According to BEEF-vdW, CdI2-type SiS<sub>2</sub> (+3% biaxial strain parallel to (0001), zero out-of-plane strain) has a wavenumber of the lowest-lying optical phonon at the Brillouin zone centre (negative if imaginary) of 220.3 1/cm.

According to GGA-PBEsol, ordered Cd<sub>0.5</sub>Hg<sub>0.5</sub>PbS<sub>1.5</sub>Se<sub>0.5</sub> (No. 6) has a wavenumber of the lowest-lying optical phonon at the Brillouin zone centre (negative if imaginary) of 11.85 1/cm.